First-principles data

| Compound | Symmetry | System | Method | Remark | E_vac − E_CBM [eV] | experiment |
|---|---|---|---|---|---|---|
| Pb₂Sn₂SO₃ | - | atomically thin sheet | DFT-PBEsol | - | 2.63 | - |
| 3R-ZrCl₂ | - | atomically thin sheet, number of layers: 1 | DFT (LDA) | - | 3.22 | - |
| monoclinic CuTe₂Br(010) surface | P2₁/c, No. 14 | slab thickness = 9.6 Å | BLYP+D3(BJ) | - | 4.93 | - |
| Ga₂Se₃ | - | (010)-oriented film, ~12 Å thick, outermost Se replaced by S | WC | - | 3.97 | - |
| monoclinic W₃S₅Te | Cm, No. 8 | atomically thin sheet, 2-layer-thick film | PBE+D3(BJ) | doubtful | 3.44 | - |
| monoclinic MgSiO₃(100) surface | C2/m, No. 12 | slab thickness = 12.6 Å | DFT-PBE | - | 3.20 | - |
| orthorhombic Li₂GeO₃(100) surface | Cmc2₁, No. 36 | slab thickness = 4.8 Å | DFT-PBE | - | 2.28 | - |
| monoclinic ordered MoS₁.₅Se₀.₅ | P2/m, No. 10 | atomically thin sheet, 2-layer-thick film | DFT (LDA) | - | 4.55 | - |
| alpha-CsCl(110) surface | - | slab thickness = 23.0 Å | DFT-r2SCAN | - | 0.42 | - |
| γ-GaSe | - | atomically thin sheet, 3-layer-thick film | PBEsol+D3(BJ) | doubtful | 3.96 | GaSe (phase not stated): electron affinity 3.35 eV |
| MgAl₂H₈ | - | atomically thin sheet | PBE+D3(BJ) | - | 3.15 | - |
| argutite (GeO₂) | - | (101)-oriented surface, slab thickness = 9.6 Å | HSE06@PBE | - | 5.93 | - |